DFT results

## orthorhombic Cs2AuCl in Cmcm
r²SCAN+D3(BJ) results
calculated band gap: 0.92 eV

## orthorhombic Co2AlSi in Immm
HSE06 results
volume: 10.8 Å³ per atom

## orthorhombic ordered Hg0.4Mg0.6S0.4Te0.6 in Imm2
r²SCAN results
hole mass (harmonic mean over directions): 0.319 m_e

## tetragonal ordered MgSe0.5Te0.5 in P4/mmm
WC results
calculated smallest direct gap: 0.956 eV

## orthorhombic barium hexafluorotitanate in Cmme
PBEsol results
volume: 13.7 Å³ per atom

## rhombohedral Ti2Ru3Bi2 in R3m
HSE06 results
calculated smallest direct gap: 0.938 eV

## rhombohedral ordered In1.5Ga0.5Se3 in R3, on the lattice of In3GaS6
PBEsol results
lowest optical phonon at the zone centre (negative if imaginary): 37.37 cm⁻¹

## LiBeP in R-3m
LDA results
formation energy: -0.57 eV per atom

## Nb2Ru2CN in Pm
PET-OMat-S (machine-learned potential) results
remark: without LO-TO splitting
highest zone-center phonon: 589 cm⁻¹

## rhombohedral Na4ZnAs2 in R-3m, -1.6% biaxial strain in the (0001) plane
r²SCAN0 results
calculated smallest direct gap: 2.261 eV

## cubic perovskite BaNbO3 in Pm-3m, at 5 GPa
PBEsol results
bulk modulus: 210 GPa

## CaZrGe2O7 in C2
r²SCAN results
electron effective mass: 0.50 electron masses

## monoclinic V3Zn6AlGa2 in C2/m
PET-OMat-S (machine-learned potential) results
transverse speed of sound in a polycrystal: 3.124 km/s
elastic Debye temperature: 426.5 K

## CaAu5Zn in I-4m2
PBEsol results
density: 14.03 g/cm³
mean distance to the nearest neighbour: 2.761 Å
lattice constant a: 7.014 Å
lattice constant c: 5.244 Å
mean distance from the Ca site to its 12 nearest neighbours: 3.182 Å

## rhombohedral AlV3O6 in R3
HSE06 results
remark: not the ground state
magnetic moment: 0.60 μB per atom

## orthorhombic ordered Cd0.5Hg0.25Zn0.25Te0.75S0.25 in Pmm2
HSE06 results
calculated band gap: 0.85 eV

## WMoN in Imma
GAM results
density of states within about 0.2 eV of the Fermi level: 0.546 states/eV per atom

## monoclinic ordered Si0.5Ge0.5 in P21
N12-SX results
calculated band gap: 1.41 eV
lab value: Si0.5Ge0.5 (alloy, amorphous): optical gap 1.43 eV (film, hydrogenated a-Si,Ge:H, about 50 at.% Ge, magnetron sputtered, Tauc plot)

## trigonal ordered Mg0.25Zn0.75S0.75Te0.25 in P3m1
HSE06 results
electron effective mass: 0.20 electron masses

## cubic MgBe3Se4 in P-43m
r²SCAN results
density: 3.933 g/cm³
mean distance to the nearest neighbour: 2.305 Å
lattice constant a: 5.372 Å
mean distance from Mg to its 4 nearest neighbours: 2.480 Å
mean distance from Be to its 4 nearest neighbours: 2.280 Å

## rhombohedral ordered Cd0.5Zn0.5Se0.25Te0.75 in R3m
Stillinger-Weber (force field) results
lowest optical phonon at the zone centre (negative if imaginary): 40.15 cm⁻¹

## rhombohedral ordered Ga0.4Al0.2In0.4As in R3m
HISS results
calculated smallest direct gap: 1.272 eV
hole mass (harmonic mean over directions): 0.187 m_e

## orthorhombic PbLu2O4 in Cmcm
r²SCAN+rVV10 results
hole mass (harmonic mean over directions): 0.946 m_e

## monoclinic ordered Cs0.5K0.5BiO2 in C2
r²SCAN results
density: 6.069 g/cm³
mean distance to the nearest neighbour: 2.273 Å
lattice constant a: 8.118 Å
lattice constant b: 8.914 Å
lattice constant c: 5.964 Å
β of the conventional cell: 124.0 °

## rhombohedral BaAlCu2 in R3m
r²SCAN results
density: 5.201 g/cm³
mean distance to the nearest neighbour: 2.685 Å
lattice constant a: 4.268 Å
lattice constant c: 17.70 Å
mean distance from the Al site to its 6 nearest neighbours: 2.528 Å

## orthorhombic In2Al2NP3 in Amm2
GFN1-xTB (tight binding) results
remark: without LO-TO splitting
highest zone-center phonon: 396 cm⁻¹

## monoclinic YScIn2N4 in P2/m
PBEsol results
elastic Debye temperature: 534.1 K

## MnFeNi4Cu2N2 in I4/mmm
HSE06 results
remark: not the ground state
density of states within about 0.4 eV of the Fermi level: 0.149 states/eV per atom
spin polarisation near the Fermi level: -37.32 %
largest spin moment on one atom: 3.724 μB

## orthorhombic Cu2ZnSiSe2Te2 in Fmm2, -2% uniaxial strain along [001]
r²SCAN results
lowest optical phonon at the zone centre (negative if imaginary): 55.48 cm⁻¹

## monoclinic ordered CaHf0.5Zr0.5Sb0.5P1.5 in Pm, +1% biaxial strain in the (001) plane
r²SCAN results
lowest optical phonon at the zone centre (negative if imaginary): 75.83 cm⁻¹

## ScRhPt2 in P4/mmm
r²SCAN results
density of states within about 0.2 eV of the Fermi level: 0.795 states/eV per atom
mean Fermi velocity: 4.428 10⁵ m/s
Drude plasma energy (mean over directions): 5.839 eV
Drude plasma energy (in the basal plane): 5.866 eV
Drude plasma energy (along c): 5.784 eV
resistivity times mean free path, ρλ (mean over directions): 7.767 10⁻¹⁶ Ω m²

## InAl6Sb3As4 in C2/m, at 4 GPa
r²SCAN results
lattice constant a: 12.72 Å
lattice constant b: 3.764 Å
lattice constant c: 11.78 Å
density: 5.551 g/cm³
mean distance to the nearest neighbour: 2.622 Å
shortest distance from Al to its first shell of neighbours: 2.524 Å